When Pd2BaP4 in #139 is calculated with BEEF-vdW, the ΔEf is -0.65 eV/atom.
We ran PBEsol on SnTi2N in #194 and found that its ΔEf is -1.23 eV/atom.